DFT results

compound & symmetry & case & functional & remark & energy of substitution [eV] \\
\hline
15R-ZnS & - & Bi-for-S substitution (site 4 of 5), sublattice concentration 1/20 & MACE-MPA-0 (machine-learned potential) & - & 3.23 \\
AgGaTe2 & I-42d, tetragonal & Pb-for-Ag substitution, sublattice concentration 1/8 & MACE-MPA-0+D3(BJ) (machine-learned potential) & - & 0.70 \\
ScAlN2 & P-3m1 & Cd substituting for Al (site 1 of 2), 1 in 12 & DFT (LDA) & doubtful: it includes the strain energy of another functional's geometry & 6.09 \\
GeSi2C2Sn & I-4m2 & Ga substituting for Ge, 1 in 5 & rSCAN & doubtful: it includes the strain energy of another functional's geometry & 0.36 \\
Cu2Cd3Sn3O8 & C2, monoclinic & Al-for-Sn substitution (site 2 of 2), sublattice concentration 1/6 & DFT-r2SCAN & - & -2.37 \\
Pb3SnSeTe3 & P4/mmm, tetragonal & P-for-Se substitution, sublattice concentration 1/4 & PET-OMAD-S (machine-learned potential) & - & 1.34 \\
MgZn2S2Se & P3m1 & I substituting for Se, under +1.5% of biaxial strain in the (0001) plane (on the ordered crystal's own axes), 1 in 4 & DFT-PBE & - & 1.83 \\
W4Se7Te & P3m1 & I substituting for Se (site 2 of 7), 1 in 28 & PET-OMat-S+D3(BJ) (machine-learned potential) & - & 1.32 \\
ordered Sn0.0625Ge0.9375 & P3m1, trigonal & As-for-Ge substitution (site 5 of 15), sublattice concentration 1/45 & DFT-PBE & doubtful: it includes the strain energy of another functional's geometry & 0.35 \\
ordered Ga0.5Al0.5P & P-4m2, tetragonal & Cd-for-Al substitution, sublattice concentration 1/8 & r2SCAN+D3(BJ) & doubtful & 2.19 \\
Hf3Sb & P63/mmc & Bi substituting for Sb, 1 in 6 & MACE-MPA-0 (machine-learned potential) & - & 0.96 \\
ordered Sn0.375Si0.125Ge0.5 & P-43m, cubic & Sb-for-Sn substitution, sublattice concentration 1/12 & DFT (LDA) & doubtful: it includes the strain energy of another functional's geometry & 0.68 \\
clausthalite (PbSe) & - & Cl-for-Se substitution, sublattice concentration 1/16 & PET-OMat-S (machine-learned potential) & - & -0.68 \\
AlBN2 & P3m1, trigonal & Sc-for-Al substitution (site 1 of 2), biaxially strained by -2% in the ordered crystal's own (0001) plane, 1 out of 8 & DFT-r2SCAN & doubtful: it includes the strain energy of another functional's geometry & 2.05 \\
full-Heusler TaFe2Al & Fm-3m & Mn substituting for Fe, 1 in 16 & SevenNet-l3i5+D3(BJ) (machine-learned potential) & - & 0.31 \\
ZnSiO3 & Imm2, orthorhombic & N-for-O substitution (site 3 of 4), sublattice concentration 1/30 & r2SCAN+D3(BJ) & doubtful: it includes the strain energy of another functional's geometry & 4.40 \\
CuPt-ordered In0.5Ga0.5P & R3m, rhombohedral & Si-for-P substitution (next to 1 P), sublattice concentration 1/14 & DFT-PBEsol & - & 1.13 \\
MnCoB4 & Pmm2, orthorhombic & Ga-for-Co substitution, sublattice concentration 1/4 & MACE-MPA-0 (machine-learned potential) & - & 2.42 \\
SiSn & P3m1 & Sb substituting for Sn (site 1 of 3), 1 in 12 & DFT-r2SCAN & doubtful: it includes the strain energy of another functional's geometry & 0.68 \\
AlB2-type HfB2 & P6/mmm, hexagonal & N-for-B substitution, sublattice concentration 1/16 & DFT-PBEsol & - & 3.45 \\
AlCl3 & - & Cd-for-Al substitution in a sheet, sublattice concentration 1/8 & PET-OMat-S (machine-learned potential) & - & 2.77 \\
ordered Sn0.5Si0.5O2 & Cmmm, orthorhombic & Sb-for-Sn substitution, sublattice concentration 1/4 & LAK & doubtful: it includes the strain energy of another functional's geometry & 2.88 \\
Fe2TeSO8F2 & C2 & Ni substituting for Fe, 1 in 4 & DFT-PBEsol & - & 1.92 \\
WSiC2 & P3m1, trigonal & P-for-C substitution (next to 4 Si), sublattice concentration 1/16 & PET-MAD-S 1.6 (machine-learned potential) & - & 0.88 \\
BaFe2PAs & I4mm, tetragonal & K-for-Ba substitution, sublattice concentration 1/5 & BLYP & doubtful: it includes the strain energy of another functional's geometry & 0.99 \\
InGa5N6 & P3m1, trigonal & C-for-N substitution (site 1 of 6), sublattice concentration 1/18 & PBEsol+D3(BJ) & doubtful: it includes the strain energy of another functional's geometry & 3.70 \\
TaAl3 & Cmmm, orthorhombic & Hf-for-Ta substitution, sublattice concentration 1/9 & DFT-r2SCAN & - & -0.31 \\
β-NaS & - & Br-for-S substitution, sublattice concentration 1/16 & DFT-PBE & - & -0.48 \\
HfSn3S7Se & Pm & In substituting for Sn (site 3 of 3), 1 in 6 & DFT (LDA) & doubtful: it includes the strain energy of another functional's geometry & 0.38 \\
Ti3C2F & P-4m2, tetragonal & As-for-C substitution, sublattice concentration 1/8 & DFT-PBE & doubtful: it includes the strain energy of another functional's geometry & 0.71 \\
SnS2 & - & Br-for-S substitution in a sheet, sublattice concentration 1/24 & DFT-r2SCAN & doubtful: it includes the strain energy of another functional's geometry & 0.08 \\
ordered Cu2Sb0.25As0.75 & Amm2, orthorhombic & P-for-As substitution (site 1 of 2), sublattice concentration 1/6 & DFT (LDA) & doubtful: it includes the strain energy of another functional's geometry & -0.02 \\